DFT results

At the PBEsol+DMFT level, a neutral gallium monovacancy (14-fold site) in cubic ScCoGa3 (Pm-3m) (30-atom cell) shows a largest long-lived d-shell local moment in the paramagnetic state of 0.256 μ_B and a maximum short-time (τ = 0) d-shell moment of 1.430 μ_B.

At the HSE06 hybrid DFT level, monoclinic GeSb2Se2Te2 (Cm) shows a calculated largest gap near EF of 0.338 eV and a calculated energy gap between occupied and unoccupied states of 0.338 eV.

According to optB88-vdW, a trigonal Cs3F2Cl(10-10) slab (P-3m1) (11.4 Å film) has an E_vac − E_VBM of 5.45 eV.

According to HSE06 hybrid DFT, tetragonal Mg2Rh2Si (P4/mbm) has a calculated E_gap of 0.00 eV.

At the PET-OMAD-S (machine-learned potential) level, KRbCa2As2 (P4mm) shows a cell volume per atom of 33.3 Å^3/atom.

According to r2SCAN+rVV10, iridium substituting for tantalum (next to 3 N and 3 O) in gamma-TaNO (1 in 12) has a total magnetic moment per cell of 2 μ_B and a largest local magnetic moment (spin contribution) of 0.729 μ_B.

At the r2SCAN meta-GGA level, Au6Cu7 (R-3m) shows an a-axis lattice constant of 4.956 Å, a lattice parameter c of 26.24 Å, a crystal density of 14.52 g/cm3, a mean nearest-neighbour distance of 2.582 Å and a minimum interatomic distance of 2.475 Å.

At the r2SCAN+D3(BJ) level, a neutral oxygen monovacancy (site 3 of 3) in monoclinic ScVP2O8 (C2/m) (36-atom cell) shows a total magnetic moment per cell of 6 μ_B and a largest local magnetic moment (spin contribution) of 1.615 μ_B.